First-principles data

Formula  Space group  Method  Calculated band gap Eg [eV]
Li3InGeSe5  Pna21  HSE06  2.77